Compound; Space group; Method; Remark; ω_max(Γ) [cm-1]
ZrTiCoPd; P4mm; EAM (force field); "doubtful: it relaxed to a cell whose proportions differ from the given one's by over 8%; without LO-TO splitting"; 243
rhombohedral Al₃Co₂; R3̄m; PBEsol; without LO-TO splitting; 366
trigonal BiCuAuIn; P3m1; PBEsol; without LO-TO splitting; 200
cubic RhIrFeSc; F4̄3m; r²SCAN; without LO-TO splitting; 278
orthorhombic CrW₂; Cmcm; MACE-MPA-0 (machine-learned potential); without LO-TO splitting; 288
hexagonal NiHf₂AsP; P6₃/mmc; PBEsol; without LO-TO splitting; 430
tetragonal InCuHf₂; I4/mmm; PBEsol; without LO-TO splitting; 181
Sc3Ru2PdIn3; P-62m; PBEsol; without LO-TO splitting; 236
rhombohedral AgPd₂Y₄; R3̄m; PET-OMat-S (machine-learned potential); without LO-TO splitting; 161
GaAl3N2P2; P3m1; PET-OMAD-S (machine-learned potential); without LO-TO splitting; 690
monoclinic Hf₂Sc₃N₄; C2/m; PBEsol; without LO-TO splitting; 581
orthorhombic AlIn₃ScN₅; Imm2; MACE-MPA-0 (machine-learned potential); without LO-TO splitting; 634
In4GaP4Sb; Imm2; PBEsol; without LO-TO splitting; 325
HfTa2Ge2; P4/mbm; MACE-MPA-0 (machine-learned potential); without LO-TO splitting; 218
tetragonal VTaSi; P4/nmm; PBEsol; without LO-TO splitting; 429
W4C3; R-3m; PET-OMat-S (machine-learned potential); without LO-TO splitting; 720
Sc3As2Se; Immm; PET-OMat-S (machine-learned potential); without LO-TO splitting; 247
trigonal Ni₂CoMo₂Si₄; P3̄m1; PBEsol; without LO-TO splitting; 388
V8Cr; I4/mmm; PBEsol; without LO-TO splitting; 265
NaCrF6; Fm-3m; PBEsol; without LO-TO splitting; 665
VRh2Ga; I4/mmm; PBEsol; without LO-TO splitting; 235
Nb4W3Mo2; P-3m1; SevenNet-l3i5 (machine-learned potential); without LO-TO splitting; 198
CaMn4Ge6; I-42m; PBEsol; without LO-TO splitting; 374
rhombohedral GaIrSrBa; R3m; PBEsol; without LO-TO splitting; 209
trigonal Mg₅SrP₄; P3̄m1; PBEsol; without LO-TO splitting; 345
AgCu2AuSn2; Cmcm; PBEsol; without LO-TO splitting; 203
tetragonal AlCo₂Mo; P4/mmm; PBEsol; without LO-TO splitting; 355
rhombohedral In₅P₃As₂; R3̄m; SevenNet-0 (machine-learned potential); without LO-TO splitting; 201
orthorhombic Zn₅Sc₆Si; Cmmm; PET-OMAD-S (machine-learned potential); without LO-TO splitting; 306
hexagonal AuYSi; P6̄m2; PBEsol; "doubtful: it relaxed to a cell whose proportions differ from the given one's by over 8%; without LO-TO splitting"; 322
ScPdNiGa; F-43m; PBEsol; without LO-TO splitting; 254
tetragonal Pt₄Mo₅; I4/mmm; PBEsol; without LO-TO splitting; 238